Computed values

| compound | symmetry | case | method | remark | result |
|---|---|---|---|---|---|
| TiN | Fm-3m, no. 225 | Mn impurity, chemical potentials bounded by the elemental phases or spontaneous vacancy formation, competing compounds not considered | optB86b-vdW on r2SCAN geometries | the same calculation in r2SCAN missed its lab check | equilibrium activation energy for diffusion by the N vacancy mechanism, relative to its most stable site (Ti-rich limit) 4.27 eV; equilibrium E_a for N-vacancy-assisted diffusion from the ground-state site, N-rich 11.82 eV |
| amorphous Al2O3 with 7.2×10¹⁴ OH/cm² | - | tetrakis(dimethylamido)molybdenum adsorbed on a full inhibitor layer of (dimethylamino)trimethylsilane (bound by SiMe3(NMe2) + H* → SiC3H9* + C2H7N; 2.7 per nm²), less one molecule per cell,, supercell area 1.11 nm², p_gas = 10 Pa | transition-state theory on rev-vdW-DF2//r2SCAN+rVV10 | not checked against measurements; one patch of a glass that a learned potential made; the slab has a lower form; with estimated vibrations | lg θ_eq for molecular adsorption at 250 °C, with no reactions considered -8.1 |
| solid Pr(C5HMe4)3 (C5HMe4 has SMILES Cc1c(C)c(C)[cH-]c1C) | - | molecular crystal in the R-3 structure, primitive cell of 2 formula units | rev-vdW-DF2 | this method missed its lab check on differences between like compounds; melting and decomposition are ignored; this method overstates metal-organics' vapor pressures, on average over tenfold; this functional's sublimation energies depend on the pseudopotentials | decimal logarithm of the saturated vapour pressure in Pa at 25 °C -8.8; decimal logarithm of the saturated vapour pressure in Pa at 200 °C 0.8; decimal logarithm of the saturated vapour pressure in Pa at 250 °C 2.4; decimal logarithm of the saturated vapour pressure in Pa at 300 °C 3.6; temperature at which the vapour pressure of the solid reaches 1 Torr 514 K |
| amorphous Ta2O5 with 4.7 OH per nm² | - | tricarbonyl(trimethylenemethane)ruthenium adsorbed on a full inhibitor layer of aniline (bound by aniline + OH* → C6H6N* + H2O; 3.9 per nm²), 1.27 nm² cell, gas at 10 Pa | transition-state theory on ωB97M-V//r2SCAN+rVV10 | not checked against measurements; one patch of a glass that a learned potential made; the slab has a lower form; with estimated vibrations | lg θ_eq for molecular adsorption at 250 °C, with no reactions considered -8.4 |
| the gas-phase dissociation SiH(OEt)3 → Si(OEt)3 + H | - | - | PBE0-D3(BJ)//ωB97X-D3(BJ) | not checked against measurements | BDE(0 K) 3.91 eV |
| O2 on (2×1) Si0.5Ge0.5(100) with the dimer dangling bonds saturated by chlorine, one Cl per dimer atom | - | coverage 0.82 per nm², reacted: split into 2 × O (on Si), 1 O-O bond opened | r2SCAN+rVV10 | not checked against measurements; one random arrangement of the alloy; other products may be lower | adsorption energy of the reacted state relative to the gas-phase molecule (negative if exothermic) -7.48 eV |
| dissociative electron attachment to gas-phase CH2FCl yielding Cl⁻ and CH2F | - | - | B2GP-PLYP-D3(BJ)//ωB97X-D3(BJ) | not checked against measurements | thermochemical reaction threshold ΔE(0 K) -0.02 eV |
| Si(100)-(2×1), with one Cl on each dimer atom | - | etch step (*Ge)(*Si)(*SiCl)SiCl → the surface without it + SiCl2(g) (SiCl2 leaving, with its neighbour's Cl; Ge in place of one of the site's Si neighbours), 1.18 nm² cell | rev-vdW-DF2//r2SCAN+rVV10 | not checked against measurements; for the first to leave a perfect terrace | reaction energy with the products still adsorbed 4.08 eV |
| the reaction AlF2I* → AlFI* + F* on Al-terminated Al3Ta(110) | - | - | harmonic transition-state theory on r2SCAN+rVV10//rev-vdW-DF2 | the same calculation in rev-vdW-DF2 missed its lab check on barriers | log₁₀ of the forward rate constant k_f (s⁻¹) at 200 °C 4.0; log₁₀ of the forward rate constant k_f (s⁻¹) at 300 °C 5.6; log₁₀ of the forward rate constant k_f (s⁻¹) at 400 °C 6.7; lg(k_rev/s⁻¹) at 300 °C, site-normalised, unit coverages 12.8; base-10 logarithm of the reactive sticking coefficient at 300 °C 0.0 |
| reaction CCCCC* → CCCC* + C* on Al-terminated θ-CuAl2(001) | - | - | optB88-vdW//rev-vdW-DF2 | not checked against measurements; the surface itself rearranges | ΔE_rxn (species adsorbed separately) 0.44 eV |
| NO adlayer on the Ni/Si-terminated NiSi(010) surface (b < a < c) | - | 1.16 nm² of surface per periodic cell | optB88-vdW//rev-vdW-DF2 | not checked against measurements; at best metastable in rev-vdW-DF2 | coverage-averaged adsorption energy at 13.9/nm², per adsorbate, negative when stable -1.46 eV |
| Mo(110) with one Mo atom 2.1 Å below the surface replaced by Ti | - | - | r2SCAN+rVV10 on rescaled rev-vdW-DF2 geometries | the same calculation in rev-vdW-DF2 missed its lab check on pure metals | formation energy of substitutional Ti on the Mo site (referenced to the elemental solids) -0.93 eV; energy change on moving the impurity to this site from an equivalent site 4.4 Å below the surface 0.00 eV |
| low quartz (SiO2) | - | oxygen vacancy, total spin moment of 0 μB in the +2 charge state and 1 μB in the +1 charge state | HISS | one charge is never the lowest (negative U); this method missed its lab check | (+2/+1) CTL above the VBM 4.01 eV; (+2/+1) CTL below the CBM 4.96 eV |
| free-standing (011) slab of antipolar orthorhombic (Pbca) HfO2 with 8 cation layers | - | indexing cell 10.0 Å × 5.2 Å × 5.0 Å, H2O uptake of 3 per 72 Å² per side | one-shot HSE06 on r2SCAN+rVV10 orbitals and geometries | this method missed its lab check; sensitive to the arrangement of H; the k-mesh can miss a band edge | IE from the bulk valence band edge (two-face mean) 7.64 eV |
| amorphous In-Ga-Zn-O (In:Ga:Zn = 10:1:1) | - | Ga atom (bonded to 4 O; 3.60 Å from the defect) at an O vacancy (charge +2; the missing O was bonded to 3 In; nearest metals In at 2.3 Å, In at 2.5 Å, In at 3.0 Å, In at 3.2 Å and In at 3.5 Å) | HSE06 on r2SCAN geometries | such values missed their lab check; a learned potential made the glass | ⁷¹Ga NMR quadrupolar coupling parameter C_Q 16.6 MHz |
| an extra Rh atom in amorphous Al2O3 | - | Fermi level at mid-gap | HSE06 on r2SCAN geometries | not checked against measurements; a learned potential made the glass | preferred charge state 1 e |